Task: estimate the GGA-PBE result for Cu3Au-type Pt$_3$In.
Answer: bulk modulus B 197 GPa